Computed values

Crystal, Symmetry, Case, Theory, Interatomic distance of the most elongated Ta-N neighbor pair at 0% applied shear strain [Å], Interatomic distance of the most elongated Ta-N neighbor pair at 1.4% applied shear strain [Å], Interatomic distance of the most elongated Ta-N neighbor pair at 3.5% applied shear strain [Å], Interatomic distance of the most elongated Ta-N neighbor pair at 7% applied shear strain [Å], Interatomic distance of the most elongated Ta-N neighbor pair at 10.5% applied shear strain [Å], Interatomic distance of the most elongated Ta-N neighbor pair at 14% applied shear strain [Å]
tantalum nitride (TaN), "P-62m, No. 189", "ε-phase, shear on the (01-10) plane in the [2-1-10] direction, all other stresses relaxed", r2SCAN meta-GGA, 2.041, 2.047, 2.056, 2.073, 2.092, 2.115